compound & case & method & remark & ε(0/-1) − E_VBM, 4H-SiC [eV] \\
\hline
B on Si's site near the interface of nitrided SiO2 on 4H-SiC(11-20) & 1.9 Å into the 4H-SiC from interface 1 & TASK & one site in one model; the same calculation in HSE06 missed its lab check & 0.35 \\